Simulation summary

| Compound | Case | Theory | Remark | Result |
|---|---|---|---|---|
| HfN(100) surface step HfNF2(a) → HfF2(a) + N(a) (Hf/N-terminated face) | - | r²SCAN+rVV10//rev-vdW-DF2 | the same calculation in rev-vdW-DF2 missed its lab check; the saddle has no imaginary mode on a rigid slab; a much lower path may exist | transition-state energy relative to the adsorbed reactant 2.95 eV |
| Cl transfer from adsorbed SiClF3 to the Ni/Si-terminated NiSi(010) surface (unit cell with b < a < c) to give SiF3* and Cl* | - | optB88-vdW//rev-vdW-DF2 | the same calculation in rev-vdW-DF2 missed its lab check | transition-state energy relative to the adsorbed reactant 0.46 eV; TS energy vs. gas-phase reactant 0.12 eV |
| reaction AlH(N(CH3)2)* → AlH* + N(CH3)2* on Al-terminated D023-ZrAl3(110) | - | rev-vdW-DF2 | this method missed its lab check | transition-state energy relative to the adsorbed reactant 0.78 eV |
| reaction iPr-amd* → CH3CH(CH3)NC(CH3)NC(CH3)CH3* + H* on Al/Cu-terminated θ-CuAl2(101) | iPr-amd: N,N'-diisopropylacetamidinate | r²SCAN+rVV10//rev-vdW-DF2 | the same calculation in rev-vdW-DF2 missed its lab check; the barrier may be too low, as DFT didn't follow the whole path | transition-state energy relative to the adsorbed reactant 1.29 eV |
| dissociation of adsorbed Al(CH3)2Cl into adsorbed Al(CH3)Cl and CH3 on Al-terminated Al3Ta(110) with 15.1 preadsorbed F atoms per nm² | periodic surface cell of 1.4 square nanometres | rev-vdW-DF2 | this method missed its lab check on clean surfaces' barriers; the surface itself rearranges; the layer rearranges into a lower form than its reference; the layer has a lower arrangement that the search missed; the saddle has no imaginary mode on a rigid slab; counts from the reactant's rearranged layer; the search may have missed a lower arrangement of the layer; may include a further rebuilding of the surface | transition-state energy relative to the adsorbed reactant 1.98 eV |
| CH2NCH2_ads → CH2NCH_ads + H_ads on aluminum-terminated Ni2Al3(10-11) | - | r²SCAN+rVV10//rev-vdW-DF2 | the same calculation in rev-vdW-DF2 missed its lab check | transition-state energy relative to the adsorbed reactant 0.73 eV |
| the reaction MoOCl3* → MoOCl2* + Cl* on Mo(110) precovered with 14.3 Zn per nm² | 1.12 nm² cell | optB88-vdW//rev-vdW-DF2 | the same calculation in rev-vdW-DF2 missed its lab check on clean surfaces' barriers | transition-state energy relative to the adsorbed reactant 0.23 eV; TS energy vs. gas-phase reactant -1.66 eV; difference in gas-referenced transition-state energy between the covered and clean surfaces (covered − clean) 3.44 eV |
| Rh(CH3)(CO)2* fragmentation step giving Rh(CO)2* + CH3* on an Rh(100) slab | - | rev-vdW-DF2 | this method missed its lab check | transition-state energy relative to the adsorbed reactant 0.05 eV |
| reaction Ru(CH2CHCHCH2)(PhEt)* → Ru(PhEt)* + CH2CHCHCH2* on Ru(0001) precovered with 7.5 NH per nm² | 1.59 nm² cell, PhEt: ethylbenzene | r²SCAN+rVV10//rev-vdW-DF2 | the same calculation in rev-vdW-DF2 missed its lab check on clean surfaces' barriers; an adsorbate's ring lies on the surface, and has nearly left its metal; the layer has a lower arrangement that the search missed; the barrier may be far too high, as the path may not begin at the reactant's lowest pose; a lower path may have been missed; only an estimate, as no saddle converged | transition-state energy relative to the adsorbed reactant 2.05 eV |
| reaction CoCp(CO)2* → Co(cyclo[CCHCHCHCH])(CO)2* + H* on Co/Si-terminated CoSi(100) precovered with 14.1 Si per nm² | periodic surface cell of 1.56 square nanometres | rev-vdW-DF2 | this method missed its lab check on clean surfaces' barriers; the surface itself rearranges; the barrier may be too high, as the path starts above the reactants' lowest state | transition-state energy relative to the adsorbed reactant 1.39 eV |
| reaction Al(acac)(CH3)2* → Al(CH3)2* + acac* on Al/Cu-terminated η2-CuAl(001) (axes b < c < a) | acac: acetylacetonate | rev-vdW-DF2 | this method missed its lab check; only an estimate, as no saddle converged | transition-state energy relative to the adsorbed reactant 1.37 eV; TS energy vs. gas-phase reactant -0.84 eV |
| the reaction CHN(CH)CHCHN* → CHN(C)CHCHN* + H* on Co/Si-terminated CoSi2(110) | - | optB88-vdW//rev-vdW-DF2 | the same calculation in rev-vdW-DF2 missed its lab check | transition-state energy relative to the adsorbed reactant 0.97 eV |